{"formula": "ThCr2Si2-type Ir₂Si₂Y", "xc": "r²SCAN with spin–orbit coupling + Boltzmann transport", "remark": "the same calculation in r2SCAN missed its lab check", "ρ_a(373 K), phonon-limited [micro-ohm cm]": 33.4, "phonon-limited electrical resistivity along c at 373 K [micro-ohm cm]": 15.0, "directionally averaged electron-phonon resistivity at 373 K [micro-ohm cm]": 23.7}
{"formula": "L12 Al3Sc", "sg": "Pm-3m", "case": "Al on Sc's site", "xc": "DFT (PBEsol)", "remark": "not checked against measurements", "ΔE^f (hydrostatic, ΔV/V_0 = -1.5%) [meV]": 6, "ΔE^f (hydrostatic, ΔV/V_0 = +1.5%) [meV]": -8, "formation energy shift under -2% in-plane biaxial strain on (001) [meV]": -1, "formation energy shift under +2% in-plane biaxial strain on (001) [meV]": -25, "change in defect formation energy at -1% strain under uniaxial stress along [100] [meV]": 1, "change in defect formation energy at +1% strain under uniaxial stress along [100] [meV]": -4}
{"formula": "alpha-quartz SiO2", "sg": "P3221", "case": "interstitial H, net spin 0 μB at charge +1 and 1 μB at charge 0", "xc": "HSE06 hybrid DFT", "remark": "one charge is never the lowest (negative U)", "ΔQ (+1/0) [amu^½ Å]": 4.31, "peak atomic displacement for the +1/0 charge-state pair [angstrom]": 1.53}
{"formula": "clean Cu(111)", "case": "reaction HfCp(NMe2)3 → C11H22HfN3* + H* (by C-H scission; HfCp(NMe2)3 = (cyclopentadienyl)tris(dimethylamido)hafnium) at a full inhibitor layer of pivalic acid (bound by tBuCOOH → C5H9O2* + ½ H2; 3.4 per nm²), less one molecule per cell,, surface cell area 1.48 nm²", "xc": "r²SCAN+rVV10", "remark": "not checked against measurements; the inhibitors move aside, over an unknown barrier", "ΔE_rxn (separated reactants → adsorbed products) [eV]": -0.85}
{"formula": "silicon vacancy close to the Si(001)/HfO₂ interface", "case": "0.3 Å into the Si from interface 1, the upper (001) face of Si against HfO2, at a site bonded to 2 O + 2 Si", "xc": "TASK", "remark": "one site in one model; includes a wider rearrangement of the stack; not converged with the cell's size; the same calculation in HSE06 missed its lab check", "effective electron correlation energy, U_eff, of the defect in charge state -1 [eV]": -0.31, "effective electron correlation energy, U_eff, of the defect in charge state -2 [eV]": 0.64}
{"formula": "the aqueous cleavage of the Si-O bond of Si(OH)2-O in the ring Si(OH)2O(SiH2O)2 (a cluster model of strained SiO2) by OH⁻", "case": "3 further explicit waters, etchant at 1 mol/L, associative path", "xc": "PBE0-D3(BJ)/SMD//B3LYP-D4", "remark": "this method missed its lab check; the change with temperature is unreliable", "log10 of the Eyring rate constant per bond (s⁻¹) at 80 °C and 1 M etchant": 3.7}
{"formula": "Si₂H₆ adsorbed on the clean Ir(111) surface", "case": "coverage 0.98 per nm², reacted: split into Si2H2 (on Ir) and 4 × H (on Ir), 4 Si-H bonds opened", "xc": "RPBE", "shortest bond from adsorbate Si to surface Ir [angstrom]": 2.29}
{"formula": "O vacancy with added H near the amorphous HfO₂/amorphous InGaZn₄O₇ interface", "case": "2.7 Å into the a-InGaZn₄O₇ from interface 1", "xc": "r2SCAN meta-GGA", "remark": "one site in one model; shallow levels aren't counted; the passivant doesn't stay bonded at the defect; includes a wider rearrangement of the stack", "lowest-formation-energy charge state across the whole amorphous InGaZn₄O₇ band gap [e]": 3}